Compound, Space group, System, Theory, Result
Ru, P63/mmc, "Ir on Ru's site at the basal ⟨a⟩ edge dislocation, Burgers vector 1/3⟨11-20⟩, line along ⟨1-100⟩, glide plane (0001), one defect per 9.3 Å of line", DFT-PBEsol, distance from Ir to its nearest atom (at the core) 2.58 Å; Löwdin charge of Ir (at the core) 0.21 e; distance of its best site from the core's centre 2.3 Å; excess Voronoi volume of its best site in the clean core 11.2 %
Rh, #225, "Ir on Rh's site at the 1/2⟨110⟩ edge dislocation, dislocation with b = 1/2⟨110⟩ lying along ⟨112⟩ in the (111) slip plane, defect–image distance 9.3 Å along the line", DFT-PBEsol, distance from Ir to its nearest atom (in the bulk) 2.67 Å; Löwdin charge of Ir (in the bulk) 0.24 e